First-principles data

* PF* → F* + P* on Al/Co-terminated CoAl(110): rev-vdW-DF2 (remark: this method missed its lab check; the saddle is mainly another motion than the bond's breaking) energy barrier for the surface reaction from the adsorbed initial state 0.16 eV
* TaN(10-11) surface reaction TaBr4* → TaBr3* + Br* (ε phase, N-terminated slab): r²SCAN+rVV10//rev-vdW-DF2 (remark: the same calculation in rev-vdW-DF2 missed its lab check) energy barrier for the surface reaction from the adsorbed initial state 0.19 eV
* reaction AlCl3* → AlCl2* + Cl* on Al-terminated θ-CuAl2(001) precovered with 15.7 Al per nm², supercell area of 1.46 nm²: r²SCAN+rVV10//rev-vdW-DF2 (remark: the same calculation in rev-vdW-DF2 missed its lab check on clean surfaces' barriers) energy barrier for the surface reaction from the adsorbed initial state 0.28 eV, transition-state energy referenced to the vapour-phase reactant -1.53 eV, ETS(covered) − ETS(clean), both relative to the gas phase -0.06 eV
* NH2NH(ads) → NHNH(ads) + H(ads) on Ru(0001) at a F precoverage of 9.8 nm⁻², supercell area of 1.02 nm²: optB88-vdW//rev-vdW-DF2 (remark: the same calculation in rev-vdW-DF2 missed its lab check on clean surfaces' barriers) energy barrier for the surface reaction from the adsorbed initial state 2.06 eV, transition-state energy relative to the separately adsorbed products 1.03 eV, ETS(covered) − ETS(clean), both relative to the gas phase 0.17 eV
* the reaction Al(CH3)F2* → Al(CH3)F* + F* on Mo(110): optB88-vdW//rev-vdW-DF2 (remark: the same calculation in rev-vdW-DF2 missed its lab check) energy barrier for the surface reaction from the adsorbed initial state 0.58 eV, transition-state energy referenced to the vapour-phase reactant -1.27 eV
* H2O2* → 2 OH* on Rh(111): RPBE//rev-vdW-DF2 (remark: the saddle is mainly another motion than the bond's breaking) energy barrier for the surface reaction from the adsorbed initial state 0.10 eV, transition-state energy referenced to the vapour-phase reactant 0.03 eV
* the reaction Rh(CH2CHCH)* → Rh* + CH2CHCH* on Si-terminated MnP-type RhSi(011) (axes b < a < c): rev-vdW-DF2 (remark: this method missed its lab check; DFT didn't follow the whole path) energy barrier for the surface reaction from the adsorbed initial state 0.44 eV
* reaction Cu(iPr-amd)* → Cu* + iPr-amd* on Cu(111), iPr-amd: N,N'-diisopropylacetamidinate: optB88-vdW//rev-vdW-DF2 (remark: the same calculation in rev-vdW-DF2 missed its lab check) energy barrier for the surface reaction from the adsorbed initial state 0.40 eV, transition-state energy referenced to the vapour-phase reactant -2.72 eV
* reaction Ti(N(CH3)2)(NH2)* → Ti(N(CH3)2)(NH)* + H* on N/Ti-terminated TiN(100): rev-vdW-DF2 (remark: this method missed its lab check; the barrier may be too low, as DFT didn't follow the whole path) energy barrier for the surface reaction from the adsorbed initial state 0.80 eV
* formation of CH2* and an adsorbed nitrogen atom from CH2N* on silicon-terminated C49-type TiSi2(021) (Miller indices for a < c < b): r²SCAN+rVV10//rev-vdW-DF2 (remark: the same calculation in rev-vdW-DF2 missed its lab check) energy barrier for the surface reaction from the adsorbed initial state 0.91 eV
* reaction Si(CH3)(N(C(CH3)(NCH3))(CH3))* → SiN(C(CH3)(NCH3))(CH3)* + CH3* on Ir(111): RPBE//rev-vdW-DF2 energy barrier for the surface reaction from the adsorbed initial state 1.56 eV
* cyclo[CH(SiH2)CHCHCHCH](ads) → cyclo[CH(SiH)CHCHCHCH](ads) + H(ads) on the mixed Ru/Si-terminated (110) surface of CsCl-structured RuSi: RPBE//rev-vdW-DF2 energy barrier for the surface reaction from the adsorbed initial state 0.53 eV
* the reaction AlH2(N(CH3)3)* → AlH2* + N(CH3)3* on Al/Ir-terminated IrAl(110): optB88-vdW//rev-vdW-DF2 (remark: the same calculation in rev-vdW-DF2 missed its lab check; a bond is so stretched that an adsorbate may be little more than its pieces; only an estimate, as no saddle converged) energy barrier for the surface reaction from the adsorbed initial state 0.85 eV
* N(CH3)2 group transfer from adsorbed Al(N(CH3)2)(C2H5) to the Al-terminated Al3Ti(110) surface leaving adsorbed Al(C2H5): optB88-vdW//rev-vdW-DF2 (remark: the same calculation in rev-vdW-DF2 missed its lab check) energy barrier for the surface reaction from the adsorbed initial state 0.79 eV
* the reaction Al(N(CH3)2)Cl2* → AlCl2* + N(CH3)2* on Al-terminated Al3Ta(110): rev-vdW-DF2 (remark: this method missed its lab check) energy barrier for the surface reaction from the adsorbed initial state 1.14 eV, transition-state energy referenced to the vapour-phase reactant -1.60 eV
* CH3CCCCH2(a) → CH3CC(a) + CH2C(a), RhAl(110), Al/Rh termination: rev-vdW-DF2 (remark: this method missed its lab check) energy barrier for the surface reaction from the adsorbed initial state 1.35 eV
* the reaction Hf(NH)Br2* → Hf(HBr)NBr* on Hf/N-terminated HfN(100): RPBE//rev-vdW-DF2 (remark: the program warned about an electronic state; probably too high; only an estimate, as no saddle converged) energy barrier for the surface reaction from the adsorbed initial state 3.17 eV
* SiCl3CH3(ads) → SiCl2CH3(ads) + Cl(ads) on Si-terminated tetragonal MoSi2(112): r²SCAN+rVV10//rev-vdW-DF2 (remark: the same calculation in rev-vdW-DF2 missed its lab check) energy barrier for the surface reaction from the adsorbed initial state 0.93 eV, transition-state energy referenced to the vapour-phase reactant 0.47 eV
* reaction Al(CH3)(Cp)* → Al(Cp)* + CH3* on Al/Ni-terminated NiAl(110): r²SCAN+rVV10//rev-vdW-DF2 (remark: the same calculation in rev-vdW-DF2 missed its lab check) energy barrier for the surface reaction from the adsorbed initial state 0.26 eV
* the reaction HCN* → CH* + N* on Si-terminated tetragonal WSi2(112): r²SCAN+rVV10//rev-vdW-DF2 (remark: the same calculation in rev-vdW-DF2 missed its lab check; the surface itself rearranges) energy barrier for the surface reaction from the adsorbed initial state 0.99 eV, transition-state energy referenced to the vapour-phase reactant -0.79 eV
* OH* → H* + O* on Al/Sc-terminated Al3Sc(111): rev-vdW-DF2 (remark: this method missed its lab check) energy barrier for the surface reaction from the adsorbed initial state 0.89 eV
* the reaction Ni(Cp)* → Ni* + (Cp)* on Si-terminated NiSi2(111): optB88-vdW//rev-vdW-DF2 (remark: the same calculation in rev-vdW-DF2 missed its lab check) energy barrier for the surface reaction from the adsorbed initial state 0.49 eV
* the reaction MoO(NH)Cl* → MoO(NH)* + Cl* on Mo/N-terminated β-Mo2N(001): rev-vdW-DF2 (remark: this method missed its lab check; the program warned about an electronic state) energy barrier for the surface reaction from the adsorbed initial state 0.33 eV
* elementary step *SiI2N(C(CH3)(NCH(CH3)2))(CH(CH3)2) → *iPr-amd + *SiI2 on δ-Ni2Si(100) (Ni-terminated, axes b < a < c), iPr-amd: N,N'-diisopropylacetamidinate: r²SCAN+rVV10//rev-vdW-DF2 (remark: the same calculation in rev-vdW-DF2 missed its lab check) energy barrier for the surface reaction from the adsorbed initial state 0.38 eV
* the reaction AlH2(N(CH3)3)* → AlH2* + N(CH3)3* on Al-terminated RuAl(100): r²SCAN+rVV10//rev-vdW-DF2 (remark: the same calculation in rev-vdW-DF2 missed its lab check; the barrier may be too low, as DFT didn't follow the whole path) energy barrier for the surface reaction from the adsorbed initial state 0.88 eV
* the reaction cyclo[CCHCHCHCHCH]* → cyclo[CCCHCHCHCH]* + H* on Si-terminated Mo3Si(110): optB88-vdW//rev-vdW-DF2 (remark: the same calculation in rev-vdW-DF2 missed its lab check) energy barrier for the surface reaction from the adsorbed initial state 0.81 eV
* reaction SiCl3N(CH3)2* → N(CH3)2* + SiCl3* on Si-terminated PtSi(011) (axes b < a < c): r²SCAN+rVV10//rev-vdW-DF2 (remark: the same calculation in rev-vdW-DF2 missed its lab check) energy barrier for the surface reaction from the adsorbed initial state 0.68 eV, transition-state energy referenced to the vapour-phase reactant -0.45 eV
* surface reaction CH2CH2OH_ads → CH2CHOH_ads + H_ads on single-crystal W(110): r²SCAN+rVV10//rev-vdW-DF2 (remark: the same calculation in rev-vdW-DF2 missed its lab check) energy barrier for the surface reaction from the adsorbed initial state 0.26 eV